Simulation summary

Within r2SCAN+D3(BJ), Zr2CS2 (I4/mmm) is found to have a formation energy per atom of -1.08 eV per atom.
Within DFT-r2SCAN, anti-CdCl2-type Cs2O (pressure: 1 GPa) is found to have a unit-cell parameter a of 4.146 Å, a lattice parameter c of 19.16 Å, a ρ_calc of 4.922 g cm⁻³, a mean nearest-neighbor separation of 2.832 Å, a minimum first-shell distance around O of 2.832 Å and a longest O–neighbour distance in the first coordination sphere of 2.832 Å. Experimentally, Cs2O (R-3m) at ambient pressure has a density of 4.65 g/cm³. Experimentally, Cs2O (anti-CdCl2 type, R-3m) at ambient pressure has a = 4.256, c = 18.99 Å (single crystal, single-crystal X-ray diffraction).